HSE06 on r²SCAN geometries predicts that an O atom (bonded to 1 In and 3 Zn; to 1 In and 2 Zn without the defect; 2.60 Å from the defect) at interstitial H (charge -1; as a hydroxyl; nearest metals Ga at 2.5 Å, In at 2.7 Å, Zn at 3.0 Å, In at 3.4 Å and In at 3.5 Å) in a-InGaZnO4 cooled at a rate of 270 × 10¹² K/s (remark: such values missed their lab check; a learned potential made the glass; it may ionize in a larger cell; metals trap two of the electrons, and in HSE06 such forms are almost never as stable as charge +1) has a quadrupole coupling C_Q of ¹⁷O of 3.59 MHz.